First-principles data

Calculations on Ga2BiAlO6 (space group Cm) with SevenNet-0 (machine-learned potential) yield a lowest q = 0 optical phonon frequency ν_opt (minus sign if imaginary) of 57.86 cm-1.

Calculations on Cu2AsBr (space group R3m, no. 160) with LDA yield a lowest q = 0 optical phonon frequency ν_opt (minus sign if imaginary) of 57.29 cm-1.

Calculations on PdCoGe2 (space group Pmn21) with MACE-MPA-0 (machine-learned potential) yield a lowest q = 0 optical phonon frequency ν_opt (minus sign if imaginary) of 79.75 cm-1.

Calculations on Ba2ZrTiO6 (barium zirconium titanium oxide) (space group Fm-3m, no. 225) (uniaxial strain ∥ [110]: +1%) with PET-OMat-S+D3(BJ) (machine-learned potential) yield a lowest q = 0 optical phonon frequency ν_opt (minus sign if imaginary) of 82.73 cm-1.

With PBE, we obtain for SnSi2C3 (space group P3m1, no. 156) ((0001)-plane biaxial strain: -1%) a lowest q = 0 optical phonon frequency ν_opt (minus sign if imaginary) of 119.5 cm-1.

Calculations on La2AsF2Cl (space group P4mm) with PBE yield a lowest q = 0 optical phonon frequency ν_opt (minus sign if imaginary) of 60.50 cm-1.

With Tersoff (force field), we obtain for Ge5Si3 (space group P3m1, no. 156) a lowest q = 0 optical phonon frequency ν_opt (minus sign if imaginary) of 78.83 cm-1.

With CHGNet 0.3.0 (machine-learned potential), we obtain for SrSnO3 (space group P4/mmm) (on the lattice of SrTiO3) a lowest q = 0 optical phonon frequency ν_opt (minus sign if imaginary) of -103.2 cm-1.

With PET-OMat-S (machine-learned potential), we obtain for CuPt-type InGaAs2 ((0001) biaxial strain, ε∥ = +4.5%, ε⊥ = 0) a lowest q = 0 optical phonon frequency ν_opt (minus sign if imaginary) of 48.73 cm-1.

Calculations on CuAu-ordered InGaSb2 (uniaxial strain ∥ [110]: -1%) with PET-OMat-S (machine-learned potential) yield a lowest q = 0 optical phonon frequency ν_opt (minus sign if imaginary) of 40.59 cm-1.

Calculations on TaNbN2 (tantalum niobium nitride) (space group P-6, no. 174) with MACE-MPA-0 (machine-learned potential) yield a lowest q = 0 optical phonon frequency ν_opt (minus sign if imaginary) of -41.78 cm-1.

With PET-MAD-S 1.6 (machine-learned potential), we obtain for the Cu-Bi compound Cu3Bi (space group Fm-3m, no. 225) a lowest q = 0 optical phonon frequency ν_opt (minus sign if imaginary) of 63.71 cm-1.

Calculations on 2H-tin disulfide (space group P-3m1, no. 164) with PBE+D3(BJ) yield a lowest q = 0 optical phonon frequency ν_opt (minus sign if imaginary) of 200.0 cm-1 and an average electronic part of the relative permittivity of 8.066. Experimentally, it has an electronic permittivity of 5.7 (along c, infrared reflectivity).

Calculations on Al4TeSeS2 (space group P3m1, no. 156) with PBE+D3(BJ) yield a lowest q = 0 optical phonon frequency ν_opt (minus sign if imaginary) of 24.76 cm-1.

With MACE-MPA-0 (machine-learned potential), we obtain for B3Al3P5As (space group Pmm2, no. 25) a lowest q = 0 optical phonon frequency ν_opt (minus sign if imaginary) of 76.18 cm-1.

With GFN1-xTB (tight binding), we obtain for MoSSe (space group P-6m2, no. 187) (under 2 GPa pressure) (remark: doubtful: it relaxed to a cell whose proportions differ from the given one's by over 8%) a lowest q = 0 optical phonon frequency ν_opt (minus sign if imaginary) of 25.06 cm-1.

With PBEsol, we obtain for BeGeP2 (space group I-42d) (+3% uniaxial strain along [001], other dimensions held) a lowest q = 0 optical phonon frequency ν_opt (minus sign if imaginary) of 134.3 cm-1.

Calculations on CaGa2P2 (calcium gallium phosphide) (space group P6_3/mmc, no. 194) (under 2 GPa pressure) with PET-OMAD-S (machine-learned potential) yield a lowest q = 0 optical phonon frequency ν_opt (minus sign if imaginary) of 56.74 cm-1.

Calculations on the Pt-Mg compound PtMg2 (space group Fm-3m, no. 225) with MACE-MPA-0 (machine-learned potential) yield a lowest q = 0 optical phonon frequency ν_opt (minus sign if imaginary) of 183.4 cm-1.

Calculations on Hg2ZnTe3 (space group C2) with PET-OMat-S (machine-learned potential) yield a lowest q = 0 optical phonon frequency ν_opt (minus sign if imaginary) of 23.64 cm-1.

Calculations on an isolated sheet of lithium bromide (LiBr) (biaxially strained in plane by +3.2%) with LAK yield a lowest q = 0 optical phonon frequency ν_opt (minus sign if imaginary) of 82.34 cm-1.

With PBEsol, we obtain for KNbSe3 (potassium niobium selenide) (space group R3m, no. 160) a lowest q = 0 optical phonon frequency ν_opt (minus sign if imaginary) of 22.21 cm-1.

With CHGNet 0.3.0 (machine-learned potential), we obtain for cesium hexafluorosilicate (Cs2SiF6) (space group Fm-3m, no. 225) (under 10 GPa pressure) a lowest q = 0 optical phonon frequency ν_opt (minus sign if imaginary) of 94.70 cm-1.

With r2SCAN, we obtain for hafnium oxide (HfO2) (space group P4_2/mnm, no. 136) (constrained to the TiO2 lattice) a lowest q = 0 optical phonon frequency ν_opt (minus sign if imaginary) of -217.9 cm-1.